Simulation summary

| Compound | Symmetry | System | Functional | Remark | Result |
|---|---|---|---|---|---|
| beta-Co | - | (001) surface, film thickness 15.6 Å | DFT-PBEsol | - | mean distance to the closest neighbouring atom 2.424 Å; geometric slab thickness excluding atomic radii 13.73 Å; shortest interatomic distance 2.400 Å |
| TiWTe8 | P422 | (100) surface, 12.9 Å film | DFT-PBEsol | - | mean distance to the closest neighbouring atom 2.818 Å; geometric slab thickness excluding atomic radii 10.65 Å; shortest interatomic distance 2.798 Å |
| hcp Ru | P63/mmc | (0001) surface, 8.5 Å film | DFT-PBEsol | - | mean distance to the closest neighbouring atom 2.572 Å; geometric slab thickness excluding atomic radii 6.234 Å; shortest interatomic distance 2.572 Å |
| PbSi2 | P3m1 | (11-20) surface, film thickness 4.2 Å | DFT-PBE | - | mean distance to the closest neighbouring atom 2.495 Å; geometric slab thickness excluding atomic radii 2.983 Å; shortest interatomic distance 2.301 Å |
| In3As2Sb | P3m1 | (11-20) surface, film thickness 6.6 Å | DFT-PBEsol | - | mean distance to the closest neighbouring atom 2.665 Å; geometric slab thickness excluding atomic radii 5.236 Å; shortest interatomic distance 2.617 Å |
| PtPd | C2/m | (100) surface, film thickness 4.6 Å | DFT-PBE | - | mean distance to the closest neighbouring atom 2.756 Å; geometric slab thickness excluding atomic radii 2.398 Å; shortest interatomic distance 2.736 Å |
| Zr2TiS3Se3 | R3 | sheet, 2 layers | PBE+D3(BJ) | - | mean distance to the closest neighbouring atom 2.511 Å; distance between the outermost atomic planes 8.874 Å; avg. interlayer spacing 5.849 Å |
| ReSTe | F-43m | (001) surface, film thickness 15.2 Å | DFT-PBE | - | mean distance to the closest neighbouring atom 2.487 Å; geometric slab thickness excluding atomic radii 13.42 Å; shortest interatomic distance 2.286 Å |
| B2 AgCd | - | (110) surface, film thickness 11.7 Å | DFT-PBEsol | - | mean distance to the closest neighbouring atom 2.858 Å; geometric slab thickness excluding atomic radii 9.629 Å; shortest interatomic distance 2.840 Å |
| MnP-type FeP | Pnma | (100) surface, film thickness 5.1 Å | DFT-PBEsol | not the ground state | mean distance to the closest neighbouring atom 2.216 Å; geometric slab thickness excluding atomic radii 4.395 Å; shortest interatomic distance 2.197 Å |
| InAs | - | (110) thin film, roughly 9 Å in thickness, outermost As sites occupied by N | DFT-PBEsol | - | mean distance to the closest neighbouring atom 2.290 Å; distance between the outermost atomic planes 5.266 Å; nearest-neighbour distance from a substitution site to the rest of the slab 2.119 Å |
| BiSbSe3 | R3m | 2D sheet, 1-layer-thick film | r2SCAN+D3(BJ) | - | mean distance to the closest neighbouring atom 2.854 Å; distance between the outermost atomic planes 6.938 Å; unit-cell edge length a 4.071 Å |
| LaLuTe6 | - | 2D sheet | DFT-PBE | - | mean distance to the closest neighbouring atom 3.109 Å; distance between the outermost atomic planes 9.329 Å; unit-cell edge length a 6.173 Å; b-axis lattice constant 6.175 Å; mean bond length at the La site for 9-fold coordination 3.311 Å; mean bond length at the Lu site for 9-fold coordination 3.278 Å |
| Sn3CGe2 | P3m1 | (11-20) surface, film thickness 6.2 Å | DFT-PBE | - | mean distance to the closest neighbouring atom 2.400 Å; geometric slab thickness excluding atomic radii 5.256 Å; shortest interatomic distance 1.442 Å |
| Fe3Ni | Fm-3m | (110) surface, film thickness 6.0 Å | DFT-PBEsol | - | mean distance to the closest neighbouring atom 2.399 Å; geometric slab thickness excluding atomic radii 3.955 Å; shortest interatomic distance 2.376 Å |
| heazlewoodite (Ni3S2) | - | (10-11) surface, film thickness 4.1 Å | DFT-PBE | - | mean distance to the closest neighbouring atom 2.212 Å; geometric slab thickness excluding atomic radii 2.075 Å; shortest interatomic distance 2.201 Å |
| TiSiN2O | Cc | (010) surface, film thickness 11.6 Å | DFT-PBEsol | - | mean distance to the closest neighbouring atom 1.705 Å; geometric slab thickness excluding atomic radii 11.25 Å; shortest interatomic distance 1.622 Å |
| Zn3SSe2 | P3m1 | (11-20) surface, film thickness 4.0 Å | DFT-PBE | - | mean distance to the closest neighbouring atom 2.337 Å; geometric slab thickness excluding atomic radii 2.485 Å; shortest interatomic distance 2.268 Å |
| TiTaSi4 | F222 | (110) surface, 8.3 Å film | DFT-PBE | - | mean distance to the closest neighbouring atom 2.523 Å; geometric slab thickness excluding atomic radii 7.298 Å; shortest interatomic distance 2.484 Å |
| CdZnTe2 | R3m | (11-20) surface, film thickness 6.8 Å | DFT-PBE | - | mean distance to the closest neighbouring atom 2.686 Å; geometric slab thickness excluding atomic radii 5.055 Å; shortest interatomic distance 2.619 Å |
| LiBeAs | P4/nmm | (001) surface, film thickness 12.1 Å | DFT (LDA) | - | mean distance to the closest neighbouring atom 2.413 Å; geometric slab thickness excluding atomic radii 10.03 Å; shortest interatomic distance 2.298 Å |
| NiAl4 | I4/m | (110) surface, film thickness 13.0 Å | DFT-PBEsol | - | mean distance to the closest neighbouring atom 2.492 Å; geometric slab thickness excluding atomic radii 11.96 Å; shortest interatomic distance 2.419 Å |
| RbFe2As2 | I4/mmm | (101) surface, film thickness 7.2 Å | DFT-PBEsol | - | mean distance to the closest neighbouring atom 2.520 Å; geometric slab thickness excluding atomic radii 6.126 Å; shortest interatomic distance 2.267 Å |
| CsErSe4 | P4/nbm | (100) surface, 6.1 Å film | DFT-PBEsol | not the ground state | mean distance to the closest neighbouring atom 2.665 Å; geometric slab thickness excluding atomic radii 4.954 Å; shortest interatomic distance 2.390 Å |
| TaC | - | (110) thin film, roughly 9 Å in thickness, outermost Ta sites occupied by V | DFT-PBEsol | - | mean distance to the closest neighbouring atom 2.106 Å; distance between the outermost atomic planes 7.740 Å; nearest-neighbour distance from a substitution site to the rest of the slab 1.991 Å |
| HfZrSnSe5S | - | 2D sheet | DFT-PBEsol | - | mean distance to the closest neighbouring atom 2.607 Å; distance between the outermost atomic planes 3.253 Å; unit-cell edge length a 3.728 Å; b-axis lattice constant 19.57 Å; mean bond length at the Se site for 3-fold coordination 2.684 Å; mean bond length at the S site for 3-fold coordination 2.578 Å |
| LaSe | - | (110) thin film, roughly 8 Å in thickness, outermost La sites occupied by Pb | DFT-PBEsol | - | mean distance to the closest neighbouring atom 2.962 Å; distance between the outermost atomic planes 6.749 Å; nearest-neighbour distance from a substitution site to the rest of the slab 3.011 Å |
| TiGeO4 | Imm2 | (100) surface, film thickness 3.7 Å | DFT-PBEsol | - | mean distance to the closest neighbouring atom 1.766 Å; geometric slab thickness excluding atomic radii 2.464 Å; shortest interatomic distance 1.730 Å |
| MoPI | P63mc | sheet, 2 layers | PBE+D3(BJ) | - | mean distance to the closest neighbouring atom 2.553 Å; distance between the outermost atomic planes 9.706 Å; avg. interlayer spacing 6.219 Å |
| Bi3SbTe6 | Pm | 2D sheet, 3L | PBE+D3(BJ) | - | mean distance to the closest neighbouring atom 3.062 Å; distance between the outermost atomic planes 27.75 Å; avg. interlayer spacing 10.12 Å |
| GaAl3N3P | P3m1 | (11-20) surface, film thickness 8.2 Å | DFT-PBE | - | mean distance to the closest neighbouring atom 1.928 Å; geometric slab thickness excluding atomic radii 8.186 Å; shortest interatomic distance 1.785 Å |
| MgCd3S2Se2 | Cm | (010) surface, film thickness 4.2 Å | DFT-PBEsol | - | mean distance to the closest neighbouring atom 2.453 Å; geometric slab thickness excluding atomic radii 2.721 Å; shortest interatomic distance 2.386 Å |